{"compound": "(101) face of α-cristobalite (SiO₂) bearing 4.9 chlorine atoms per square nanometer", "system": "reaction Mo(PhEt)2 → Mo(PhEt)* + PhEt (Mo(PhEt)2 = bis(ethylbenzene)molybdenum), 1.63 nm² cell", "method": "HSE06-D3(BJ)//r2SCAN+rVV10", "remark": "not checked against measurements", "reaction energy between isolated reactants and isolated products [eV]": 2.14}
{"compound": "non-crystalline HfO₂ with 6.7 surface OH groups per square nanometer", "system": "reaction HfCl4 → HfCl3* + Cl* at a full inhibitor layer of 1,2,4-triazole (bound by triazole + OH* → C2H2N3* + H2O; 4.2 per nm²), 1.19 nm² cell, gas at 10 Pa", "method": "transition-state theory on optB88-vdW//r2SCAN+rVV10", "remark": "not checked against measurements; one patch of a glass that a learned potential made; with estimated vibrations", "log10 of the rate constant from the adsorbed state in s⁻¹ at 250 °C": -9.9}
{"compound": "bare (100) face of TiN", "system": "MoO2Cl2 adsorbed on a full inhibitor layer of 2,2,6,6-tetramethyl-3,5-heptanedione (enol) (bound by Hthd → C11H19O2* + ½ H2; 1.7 per nm²), less one molecule per cell,, 1.78 nm² cell", "method": "r2SCAN+rVV10", "remark": "not checked against measurements; its electronic state is in doubt", "E_ads of the molecule (negative = bound) [eV]": -4.82}
{"compound": "clean ruthenium (0001) surface", "system": "reaction Ru(acac)3 → C15H20O6Ru* + H* (by C-H scission; Ru(acac)3 = tris(acetylacetonato)ruthenium) at a full inhibitor layer of butanethiol (bound by BuSH → C4H9S* + ½ H2; 5.7 per nm²), less one molecule per cell,, 1.57 nm² cell, gas at 10 Pa", "method": "transition-state theory on r2SCAN+rVV10", "remark": "not checked against measurements; with estimated vibrations", "Ea(from adsorbed state, 250 °C) in the Arrhenius rate law [eV]": 1.46, "log10 of the attempt frequency for reaction from the adsorbed state in s⁻¹ at 250 °C": 9.0, "log10 of the rate constant from the adsorbed state in s⁻¹ at 250 °C": -5.0, "log10 of the reaction probability at 250 °C": -17.0}
{"compound": "clean copper (111) surface", "system": "reaction [C4H9S]* + Ru(tmm)(CO)3 → [C4H9S]Ru(tmm)(CO)2* + CO (Ru(tmm)(CO)3 = tricarbonyl(trimethylenemethane)ruthenium) at a full inhibitor layer of butanethiol (bound by BuSH → C4H9S* + ½ H2; 6.1 per nm²), less one molecule per cell,, 1.48 nm² cell, gas at 10 Pa", "method": "transition-state theory on rev-vdW-DF2//r2SCAN+rVV10", "remark": "not checked against measurements; with estimated vibrations", "log10 of the desorption rate constant of the gaseous product in s⁻¹ at 250 °C": 10.3}
{"compound": "clean tungsten (110) surface", "system": "reaction Mo(cht)(CO)3 → Mo(cht)(CO)2* + CO* (Mo(cht)(CO)3 = tricarbonyl(cycloheptatriene)molybdenum) at a full inhibitor layer of 3-hexyne (bound by hexyne → C6H9* + ½ H2; 3.4 per nm²), less one molecule per cell,, 1.48 nm² cell, gas at 10 Pa", "method": "transition-state theory on rev-vdW-DF2//r2SCAN+rVV10", "remark": "not checked against measurements; a spectator ligand has slipped on or left its metal; from a constrained structure, not a true saddle; the rate leaves out the wait in a deeper state, so may be far too fast; the top may be a constrained point on the way into the layer; with estimated vibrations", "log10 of net reaction events per site per second at 150 °C, disregarding competing reactions": -1.5, "log10 of net reaction events per site per second at 250 °C, disregarding competing reactions": -2.0, "log10 of net reaction events per site per second at 350 °C, disregarding competing reactions": -2.3}